Computed values

[DFT-r2SCAN] Ba3Y4O9 (space group R3), point defect Ta_{Y} (site 4 of 4), x_Ta = 8.33%: net spin moment of the cell = 2 μB, largest spin moment on one atom = 0.099 μB
[DFT-PBEsol] fergusonite LuNbO4, point defect Na_{Nb}, site fraction 1/4: net spin moment of the cell = 4 μB, largest spin moment on one atom = 0.505 μB
[LMBJ] Zr3SnO8 (space group P-43m), Ga substituting for Sn, 1 in 4: net spin moment of the cell = 1 μB, largest spin moment on one atom = 0.135 μB
[HSEsol] Eu2PI (space group R-3m), point defect Va_{I}[0], 28-atom host supercell: net spin moment of the cell = 99 μB, largest spin moment on one atom = 6.932 μB